When an Si₂=Se• centre in place of the Si₂=N• dangling bond near the interface of Si3N4 on the polar faces of GaN (Ga-face (0001) GaN/a-Si3N4 interface 1, 5.4 Å into the Si3N4) is calculated with HSE06 (remark: one site in one model; this method missed its lab check), the isotropic Se-77 hyperfine coupling constant of the atom with the largest spin density, charge state +1 is 203.9 MHz.